Calculated properties

monoclinic Zr3V2C5 (C2/m) was studied in optB88-vdW, where its mean density of states in a window of roughly ±0.4 eV centred on EF equals 0.427 states/eV per atom.

The neutral chlorine vacancy in a sheet of RuTlOCl4 (28-atom simulation cell) was studied in PBEsol, where its mean density of states in a window of roughly ±0.4 eV centred on EF equals 0.454 states/eV per atom.

A neutral native magnesium interstitial in triclinic BaMg9Al3 (P-1) (26-atom simulation cell) was studied in PBEsol, where its mean density of states in a window of roughly ±0.4 eV centred on EF equals 0.393 states/eV per atom.

Within PBEsol, orthorhombic RuCo2Ni3Al6 (Pmm2) is found to have a mean density of states in a window of roughly ±0.4 eV centred on EF of 0.435 states/eV per atom, a spin polarisation near the Fermi level of 1.57 %, a Voigt–Reuss–Hill shear modulus of 97.70 GPa, an aggregate Young's modulus Y (VRH) of 249.2 GPa, a highest spin magnetic moment among all atomic sites of 0.378 Bohr magnetons and a νH of 0.276.

alpha-titanium (P63/mmc) was studied in rev-vdW-DF2, where its mean density of states in a window of roughly ±0.4 eV centred on EF equals 1.380 states/eV per atom.

Within TM, a lead atom occupying an aluminum lattice site in cubic ZrNiCuAl (F-43m) (on 1 of 8 sublattice sites) is found to have a mean density of states in a window of roughly ±0.4 eV centred on EF of 0.417 states/eV per atom.

Within HSE06, Cr substituting for Mo in ZrWMo2S8 (P-6m2) (1 in 6) is found to have a mean density of states in a window of roughly ±0.4 eV centred on EF of 0.104 states/eV per atom.

The neutral tantalum vacancy in tetragonal ordered TaW4.5Mo0.5 (I4/mmm) (24-atom simulation cell) was studied in PBEsol, where its mean density of states in a window of roughly ±0.4 eV centred on EF equals 0.559 states/eV per atom.